DFT results

Calculations on a Si dangling bond (backed by two O and one Si) with added Br near the interface of SiO2 on Si(001) (model 2) (depth in a-SiO$_{2}$ = 0.9 Å, relative to interface 1) with DFT (r2SCAN) (remark: one site in one model; the defect moves or rebonds away from this site; the site was built around H, so may be tight; a lower structure may be missing; its depth differs with its charge; not checked against measurements) yield a dissociation energy to release a free Br atom with the Fermi level at the VBM of Si (positive if bound) of 2.22 eV, a Br detachment energy to a free atom (electron chemical potential at Si midgap, positive if bound) of 2.60 eV and a binding energy referenced to a single Br atom in vacuum (n-type limit with E$_{F}$ at the Si CBM, positive for exothermic binding) of 2.98 eV.
Calculations on a •Si≡C3 center with Br added close to the SiO$_{2}$/4H-SiC{0001} interface (d = 0.8 Å into 4H-SiC, interface 1: SiO$_{2}$/Si-face 4H-SiC(0001)) with DFT (r2SCAN) (remark: one site in one model; the site was built around H, so may be tight; a lower structure may be missing; its depth differs with its charge; not checked against measurements) yield a detachment energy of bromine as a free atom, with the charge state staying at 0 of 1.91 eV, a bromine binding energy referenced to the isolated atom (ε$_{F}$ = E$_{VBM}$ of 4H-SiC, positive if favorable) of 0.65 eV, a binding energy with respect to free atomic bromine for a mid-gap Fermi level in 4H-SiC (positive means favourable) of 1.91 eV and an energy cost of removing the bound Br as a free atom with E$_{F}$ at the conduction band edge of 4H-SiC of 1.91 eV.
With hybrid DFT (HSE06), we obtain for a silicon dangling bond back-bonded to three N atoms with an Br atom added, near the interface of SiO$_{2}$ on Si$_{3}$N$_{4}$ (depth in a-Si$_{3}$N$_{4}$ = 6.8 Å, relative to interface 1) (remark: one site in one model; the site was built around H, so may be tight; a lower structure may be missing; the passivant doesn't stay bonded at the defect; the defect moves or rebonds away from this site; a nearby site is lower; a lower state of another sort isn't counted; its rebonding leaves an atom further out short of a bond; not checked against measurements) a binding energy with respect to atomic Br (positive = exothermic binding) at E$_{F}$ = E$_{V}$ of amorphous Si$_{3}$N$_{4}$ of 0.59 eV.
Calculations on a Ge dangling bond with two Ge back bonds and one O back bond near the Ge(001)/GeO$_{2}$ interface after Br addition (depth in Ge = 0.8 Å, relative to interface 1) with HISS (remark: one site in one model; the site was built around H, so may be tight; a lower structure may be missing; not checked against measurements) yield a detachment energy of bromine as a free atom, with the charge state staying at 0 of 1.95 eV, a dissociation energy to release a free Br atom with the Fermi level at the VBM of Ge (positive if bound) of 1.88 eV, a Br detachment energy to a free atom (electron chemical potential at Ge midgap, positive if bound) of 1.95 eV and a binding energy referenced to a single Br atom in vacuum (n-type limit with E$_{F}$ at the Ge CBM, positive for exothermic binding) of 1.54 eV.